Compound	Space group	Method	Compression modulus [GPa]
Rb2CdZnF6	Fm-3m, cubic	GAM	62
H2GaBr5	P1, triclinic	HSE06+D3(BJ)	7